{"formula": "a-SiO₂ (4.1 OH/nm²)", "case": "C atom (in C2H6NSi; bonded to 3 H and N) of the adsorbed product of the step O-SiH(NMe2)2* → O-SiH(NMeCH2)* + HNMe2 (earlier: SiH(NMe2)3 binds at O-H and loses NMe2 as HNMe2), adsorption density 0.69 nm⁻²", "xc": "PBEsol ΔSCF on r²SCAN+rVV10 geometries", "remark": "its lab check passed, but had no case like this; one small patch, and a learned potential made the glass; the surface is metastable, as it has a lower form; the product may have lower forms", "BE(C 1s) relative to E_vac of the surface prior to adsorption (single-line experimental calibration) [eV]": 291.33}
{"formula": "bare Ru(0001)", "case": "C atom (bonded to 3 H and C) of intact adsorbed Si(nPr)Cl3, coverage 0.99 per nm²", "xc": "r²SCAN ΔSCF on r²SCAN+rVV10 geometries", "remark": "its lab check passed, but had no case like this; at best metastable, as a reacted form is lower", "C 1s core-level binding energy relative to E_F (calibrated against one experimental peak) [eV]": 284.54}